Computed values

Ta3MoCo2 intermetallic in Fmm2, no. 42 | GGA-PBEsol | mean density of states in a window of roughly ±0.2 eV centred on E_F 0.887 states/eV per atom
BaIr2P2 in I4/mmm, on the lattice of BaIr2As2 | SCAN+rVV10 | mean density of states in a window of roughly ±0.2 eV centred on E_F 0.488 states/eV per atom
ScLa2 intermetallic in C2/c, no. 15 | optB88-vdW | mean density of states in a window of roughly ±0.2 eV centred on E_F 1.694 states/eV per atom
L12 InPt3, +1.5% uniaxial strain along [111] | GGA-PBEsol | mean density of states in a window of roughly ±0.2 eV centred on E_F 0.758 states/eV per atom | mean magnitude of the group velocity on the Fermi surface 3.923 10⁵ m/s | E_strain 2.757 meV atom⁻¹ | σ_uniaxial (tensile > 0) 3.667 GPa